With rev-vdW-DF2, we obtain for the band of the Si-O stretch of OH bonded to Si (mixed with the motion of the slab's own bonds; 4 modes per cell) at the reacting site after the step B-O-H* + HfCl4 → B-O-HfCl3* + HCl (earlier: BCl3 binds at O-H and loses Cl as HCl, then H2O replaces the grafted group's Cl with OH, releasing HCl (twice)) on (101) surface of α-cristobalite SiO2 with 4.9 Q³ silanols/nm² (1.6 nm² surface cell) (remark: not checked against measurements; the product may have lower forms) an IR intensity per cell with the field normal to the surface of 120 km/mol.

With ωB97X-D3(BJ), we obtain for gas-phase abstraction from RuCl4 by CH3 to form RuCl3 and CH3Cl (remark: a ground state's spin is unsure) a Ru–Cl bond distance (reacting bond, first reactant) of 2.16 Å, a Mayer bond index for the Ru-Cl bond that reacts in the first reactant of 1.10 and a Hirshfeld atomic charge on ruthenium in reactant 1 of 0.51 e.

With r²SCAN, we obtain for layered hexagonal (held flat) AlN with Zn on 16.7% of the cation sites and Zr on 16.7% of the cation sites (clamped to the wurtzite phase's (0001) plane at -1% biaxial strain, one quasi-random Al32Zn8Zr8N48 cell) (remark: not checked against measurements) a unit-cell dimension a of 3.193 Å and a lattice parameter c of 4.740 Å.

Calculations on an ordered monolayer of the alcohol C10H5F17O (R-OH → RO* + H*, R = 1H,1H,2H,2H-perfluorodecyl, H* on a surface anion) on adsorbate-free α-Al2O3(1-102) with optB88-vdW on rev-vdW-DF2 geometries (remark: not checked against measurements; a small difference, which magnifies errors) yield a differential reaction energy per molecule from 2.05 to 2.74 molecules/nm² (negative = favorable) of -2.2 eV and a differential reaction energy per molecule from 2.74 to 3.08 molecules/nm² (negative = favorable) of -3.2 eV.